DFT results

Formula	Space group	Theory	Remark	ω_max(Γ) [1/cm]
Li2PbNAs	P4/mmm	MACE-MPA-0 (machine-learned potential)	without LO-TO splitting	491